When the OSb<sub>2</sub>Sr<sub>4</sub> (100) surface (space group No. 107) (12.3-Å-thick slab) is calculated with DFT-r2SCAN, the surface formation energy is 0.81 J/m2.
When the NiO<sub>3</sub>Sr (10-10) surface (space group No. 186) (9.3-Å-thick slab) is calculated with DFT-PBEsol, the surface formation energy is 0.63 J/m2.
When the GeNi<sub>5</sub> (110) surface (space group No. 67) (8.1-Å-thick slab) is calculated with AM05 (remark: doubtful: it includes the strain energy of another functional's geometry), the surface formation energy is 2.23 J/m2.
We ran N12 on the AlCaCu<sub>2</sub> (10-10) surface (space group No. 194) (7.3-Å-thick slab) (remark: doubtful: it includes the strain energy of another functional's geometry) and found that its surface formation energy is 1.38 J/m2.